DFT results

AgBiOSe in P4/nmm, (101) surface plane, thickness t = 3.7 Å / r²SCAN+D3(BJ)-ATM / calculated lowest direct band-gap energy E_dir 1.288 eV
Sr2HfPbO6 in P21/c / TPSS / calculated lowest direct band-gap energy E_dir 2.975 eV
ordered Rb0.2K0.8F, (110) thin film, ~11 Å thick ({321} of the parent cubic lattice) / DFT-r2SCAN / calculated lowest direct band-gap energy E_dir 5.064 eV
SnGe4Si in I-4m2, (100) surface plane, slab thickness 4.1 Å, H-passivated / DFT-HSE06 / calculated lowest direct band-gap energy E_dir 2.233 eV / surface energy γ relative to the bulk crystal and gas-phase H2 0.247 J/m^2
2H-copper aluminum oxide, (10-10) surface plane, thickness t = 12.3 Å / DFT-r2SCAN / calculated lowest direct band-gap energy E_dir 2.340 eV
MgZn2Se2Te in Imm2, (100) surface plane, thickness t = 6.2 Å / DFT-HSE06 / calculated lowest direct band-gap energy E_dir 3.038 eV
TlAlMo2O8 in P-3m1 / HISS / calculated lowest direct band-gap energy E_dir 5.786 eV
Li2TeCl6 in P-31m, 2D form, 1-layer-thick film / vdW-DF3-opt1 / calculated lowest direct band-gap energy E_dir 3.113 eV
MgCd2S3 in P-3m1, (10-10) surface plane, thickness t = 9.8 Å / DFT-HSE06 / calculated lowest direct band-gap energy E_dir 1.528 eV
TaCoCuAl in F-43m, (110) surface plane, thickness t = 4.2 Å / DFT-HSE06 / calculated lowest direct band-gap energy E_dir 0.512 eV
titanium dichloride in R3m, 2D form, 1-layer-thick film / DFT (LDA) / calculated lowest direct band-gap energy E_dir 1.239 eV
MgCuP in F-43m / r²SCAN+D4 / calculated lowest direct band-gap energy E_dir 1.199 eV